- Bi$_{2}$TlKTe$_{4}$ (R$\bar{3}$m), temperature: 600, bands: hse06, carriers: holes, doping: 19: r2SCAN's bands fitted to HSE06's (with spin-orbit coupling) input bandgap (HSE06+SOC) 0.21 eV
- CuLa$_{3}$O (Pnma): DFT-r2SCAN net spin moment 0.00 μB/atom
- TaScLaNaO$_{6}$ (Pc): DFT (LDA) (remark: without LO-TO splitting) maximum zone-center phonon frequency (no LO-TO splitting) 824 cm-1
- Li$_{2}$S (P6$_{3}$/mmc): DFT-HSE06 computed E$_{gap}$ 4.07 eV